{"compound": "Mg₄ZnSn₃", "space_group": "P4/mmm", "system": "(1 1 0)-oriented surface, 6.8-Å-thick slab", "method": "PET-OMAD-S (machine-learned potential)", "surface energy [J/m2]": 0.59}
{"compound": "ScOsGe", "space_group": "P6̄2m", "system": "(101̄0)-oriented surface, 12.0-Å-thick slab", "method": "HSEsol", "remark": "doubtful: it includes the strain energy of another functional's geometry", "surface energy [J/m2]": 2.55}
{"compound": "YAu2GaAl", "space_group": "P4/nmm", "method": "DFT (PBEsol)", "density of states within about 0.4 eV of the Fermi level [states/eV per atom]": 0.451}
{"compound": "Mg₄Rh₂SnGe", "space_group": "P6̄m2", "method": "hybrid DFT (HSE06)", "remark": "doubtful: it includes the strain energy of another functional's geometry", "formation energy [eV/atom]": -0.56}